First-principles data

Within GGA-PBEsol, MnNi5P (P4/mmm) is found to have a density of states within about 0.4 eV of the Fermi level of 0.613 states/eV per atom, a spin polarisation near the Fermi level of 38.13 % and a largest spin moment on one atom of 3.325 μB.
Sc6In2N (Fm-3m) was studied in r2SCAN+D3(BJ)-ATM, where its density of states within about 0.4 eV of the Fermi level equals 0.886 states/eV per atom.
A neutral Si antisite on the Rh site (Si_{Rh}) in YRhPtSi2 (I-4m2) (simulation box of 25 atoms) was studied in optPBE-vdW, where its density of states within about 0.4 eV of the Fermi level equals 0.466 states/eV per atom.
A neutral vacant Ni site (Va_{Ni}) (site 1 of 2) in La4Ni3Sb8 (Fmm2) (simulation box of 30 atoms) was studied in r2SCAN+rVV10, where its density of states within about 0.4 eV of the Fermi level equals 0.551 states/eV per atom.